First-principles data

| formula | system | functional | remark | quadrupole coupling constant C_Q(²⁷Al) [MHz] | Voronoi spin population of the atom [electrons] |
|---|---|---|---|---|---|
| AlN (aluminum nitride) | substitutional W impurity at the Al site, charge 0, spin 3/2, about Cs symmetry, nucleus: Al with 4 N at 1.86 to 1.90 Å, 3.31 Å from the atom with the most spin, mean of 2 alike | DD-PBE0 on HSE06 geometries | the ground state is unsure | 2.35 | 0.013 |
| α-alumina | complex of a substitutional C impurity at the O site and the Cu interstitial, charge +1, spin 1, about C1 symmetry, nucleus: Al with 5 O at 1.83 to 2.03 Å and 1 C at 2.11 Å, 2.11 Å from the atom with the most spin | r2SCAN on HSE06 geometries | - | -4.21 | 0.057 |